Computed values

HSE06 hybrid DFT run on CuGaCl4 (I-4) finished: calculated band-gap energy = 3.95 eV
r2SCAN meta-GGA run on Ba2LiAg3Al4 (P-4m2, #115), on the lattice of Ba2LiAg3Sn4 finished: electronic density of states near the Fermi level (within about 0.2 eV) = 0.705 states/eV per atom
HSE06+D3 run on SiCl3 (R-3, #148), at 0.5 GPa finished: volume change = -7.496 %
DFT (PBEsol) run on Mn3Ge (Pm-3m, #221), +1.5% uniaxial strain along [001] finished: orbital part of the moment on the most strongly magnetic element = 0.012 μ_B, strain energy = 0.529 meV atom⁻¹, uniaxial stress σ (positive in tension) = 1.194 GPa